DFT (PBEsol) run on Ta₂CoCuAl₄ in R3̄m finished: mean atomic volume = 14 Å³ per atom
DFT (PBEsol) run on KNdO₂ in R3̄m finished: mean atomic volume = 17 Å³ per atom
PET-OMat-S (machine-learned potential) run on CoNiZnO4 in Imma finished: minimum optical phonon frequency ω_min at the Γ point (imaginary modes negative) = -132.0 cm⁻¹
DFT (PBEsol) run on Ca₂Pd₃Ga in R3̄m finished: compression modulus = 99 GPa
hybrid DFT (HSE06) run on Cu₂HgGeSe₃Te in Aem2 finished: computed Eg = 0.3 eV
PET-OMat-S (machine-learned potential) run on Pb2Si11C in Imm2 (remark: without LO-TO splitting) finished: highest phonon wavenumber at q = 0 (without LO–TO splitting) = 505 cm⁻¹
DFT (PBEsol) run on TiSi in Cmmm, under uniaxial strain of +1.5% in the [001] direction, other dimensions fixed finished: minimum optical phonon frequency ω_min at the Γ point (imaginary modes negative) = 142.0 cm⁻¹
DFT (LDA) run on Rb₃Cl₂Br in P3̄m1 finished: mean atomic volume = 34 Å³ per atom